Computed values

Q: What does r2SCAN+rVV10 give for triclinic Tl2PbHgI6 [No. 1]?
A: The volume is 43 Å³/atom.

Q: What does r2SCAN+rVV10 give for rhombohedral ordered Cs0.5Rb0.5AlBr4 [No. 148]?
A: The volume is 36 Å³/atom.

Task: estimate the r2SCAN+rVV10 result for rhombohedral TlSbTeSe [No. 160].
Answer: volume 31 Å³/atom

Task: estimate the r2SCAN+rVV10 result for monoclinic Ag3PtBr2Cl6 [No. 12].
Answer: volume 24 Å³/atom

Task: estimate the r2SCAN+rVV10 result for monoclinic YAuTe2 [No. 8].
Answer: volume 30 Å³/atom

Task: estimate the DFT-r2SCAN result for trigonal YScNpO6 [No. 163].
Answer: volume 14 Å³/atom

Q: What does DFT-r2SCAN give for monoclinic Sc2Co3Ga9 [No. 15]?
A: The volume is 15 Å³/atom.

Task: estimate the DFT-r2SCAN result for Li3Pt2As [I41/amd].
Answer: volume 13 Å³/atom